{"formula": "orthorhombic Sr2GaGe", "sg": "Amm2", "xc": "PBEsol", "remark": "doubtful", "e-ph coupling constant": 0.272, "electronic MFP λe (T = 300 K) [nm]": 5.238}
{"formula": "tetragonal YZrC2", "sg": "P4/mmm", "xc": "r2SCAN", "remark": "doubtful", "e-ph coupling constant": 0.874}
{"formula": "orthorhombic Nb3Mo5", "sg": "Amm2", "xc": "r2SCAN", "e-ph coupling constant": 0.291, "electronic MFP λe (T = 300 K) [nm]": 15.07}
{"formula": "Co2GaAl", "sg": "Fm-3m", "xc": "r2SCAN", "e-ph coupling constant": 0.075, "electronic MFP λe (T = 300 K) [nm]": 52.75}
{"formula": "TaV5", "sg": "Cmmm", "xc": "r2SCAN", "remark": "doubtful", "e-ph coupling constant": 1.712, "electronic MFP λe (T = 300 K) [nm]": 1.156}
{"formula": "monoclinic Y2Cu3Al", "sg": "Cm", "xc": "r2SCAN", "e-ph coupling constant": 0.551, "electronic MFP λe (T = 300 K) [nm]": 3.840}
{"formula": "HfZrO", "sg": "P3m1", "case": "+1.2% shear strain between [0001] and [1-100]", "xc": "r2SCAN", "e-ph coupling constant": 0.349, "electronic MFP λe (T = 300 K) [nm]": 7.902}
{"formula": "FeB-type ZrGe", "xc": "PBEsol", "e-ph coupling constant": 0.125, "electronic MFP λe (T = 300 K) [nm]": 17.77}
{"formula": "cubic Ba3La", "sg": "Pm-3m", "xc": "r2SCAN", "remark": "doubtful", "e-ph coupling constant": 1.463, "electronic MFP λe (T = 300 K) [nm]": 1.115}
{"formula": "TaVGe", "sg": "Fmmm", "case": "on the lattice of TaNbGe", "xc": "PBEsol", "remark": "doubtful", "e-ph coupling constant": 0.964, "electronic MFP λe (T = 300 K) [nm]": 1.316}
{"formula": "monoclinic CaZn2Ge2", "sg": "C2/m", "case": "on the lattice of SrZn2Ge2", "xc": "PBEsol", "remark": "doubtful", "e-ph coupling constant": 0.273, "electronic MFP λe (T = 300 K) [nm]": 11.55}
{"formula": "orthorhombic TiHfNi", "sg": "Fmmm", "case": "on the lattice of TiTaNi", "xc": "PBEsol", "e-ph coupling constant": 0.504, "electronic MFP λe (T = 300 K) [nm]": 2.261}
{"formula": "LaPdGa", "sg": "Imm2", "xc": "r2SCAN", "e-ph coupling constant": 0.557, "electronic MFP λe (T = 300 K) [nm]": 3.886}
{"formula": "IrPdMg2", "sg": "Fm-3m", "xc": "r2SCAN", "e-ph coupling constant": 0.125, "electronic MFP λe (T = 300 K) [nm]": 33.44}
{"formula": "V3Cu", "sg": "Cmmm", "case": "on the lattice of V3Pd", "xc": "PBEsol", "e-ph coupling constant": 0.970, "electronic MFP λe (T = 300 K) [nm]": 2.357}
{"formula": "cubic MgYRhCu", "sg": "F-43m", "xc": "r2SCAN", "e-ph coupling constant": 0.755, "electronic MFP λe (T = 300 K) [nm]": 3.737}
{"formula": "orthorhombic RuIr3", "sg": "Cmmm", "xc": "PBEsol", "e-ph coupling constant": 0.430, "electronic MFP λe (T = 300 K) [nm]": 7.932}
{"formula": "orthorhombic TiNb3B4", "sg": "Pmm2", "xc": "r2SCAN", "e-ph coupling constant": 0.237, "electronic MFP λe (T = 300 K) [nm]": 12.99}
{"formula": "TiAl2", "sg": "P2/m", "xc": "r2SCAN", "e-ph coupling constant": 0.272, "electronic MFP λe (T = 300 K) [nm]": 8.545}
{"formula": "orthorhombic Pt3In4", "sg": "Cmmm", "xc": "r2SCAN", "e-ph coupling constant": 0.339, "electronic MFP λe (T = 300 K) [nm]": 12.70}
{"formula": "hexagonal Be", "sg": "P63/mmc", "case": "+5.4% shear strain between [0001] and [11-20]", "xc": "PBEsol", "e-ph coupling constant": 0.181, "electronic MFP λe (T = 300 K) [nm]": 55.22, "expt.": "unstrained Be (P63/mmc): electron–phonon coupling constant 0.24 (crystalline state)"}
{"formula": "cubic AuInSn", "sg": "F-43m", "xc": "r2SCAN", "e-ph coupling constant": 0.468, "electronic MFP λe (T = 300 K) [nm]": 11.14}
{"formula": "LaIn2", "sg": "Fd-3m", "xc": "r2SCAN", "e-ph coupling constant": 0.728, "electronic MFP λe (T = 300 K) [nm]": 6.126}
{"formula": "YZn2Al", "sg": "Amm2", "xc": "r2SCAN", "e-ph coupling constant": 0.306, "electronic MFP λe (T = 300 K) [nm]": 7.718}
{"formula": "orthorhombic Nb3B4", "sg": "Immm", "xc": "PBEsol", "e-ph coupling constant": 0.319, "electronic MFP λe (T = 300 K) [nm]": 12.14}
{"formula": "cubic BaCd2", "sg": "Fd-3m", "case": "on the lattice of BaIn2", "xc": "r2SCAN", "remark": "doubtful", "e-ph coupling constant": 1.544, "electronic MFP λe (T = 300 K) [nm]": 1.398}
{"formula": "cubic PdLiIn2", "sg": "Fm-3m", "xc": "r2SCAN", "e-ph coupling constant": 0.406, "electronic MFP λe (T = 300 K) [nm]": 13.57}
{"formula": "Ta2VCN2", "sg": "Ama2", "xc": "r2SCAN", "e-ph coupling constant": 0.392, "electronic MFP λe (T = 300 K) [nm]": 6.252}
{"formula": "TaTiW2", "sg": "Fm-3m", "xc": "r2SCAN", "e-ph coupling constant": 0.753, "electronic MFP λe (T = 300 K) [nm]": 4.417}
{"formula": "orthorhombic BaCdSn", "sg": "Imm2", "xc": "PBEsol", "remark": "doubtful", "e-ph coupling constant": 0.175, "electronic MFP λe (T = 300 K) [nm]": 12.49}
{"formula": "monoclinic TaNbWCu3", "sg": "Pm", "xc": "r2SCAN", "e-ph coupling constant": 0.585, "electronic MFP λe (T = 300 K) [nm]": 4.410}
{"formula": "cubic MgZr3", "sg": "Pm-3m", "xc": "PBEsol", "e-ph coupling constant": 0.492, "electronic MFP λe (T = 300 K) [nm]": 2.903}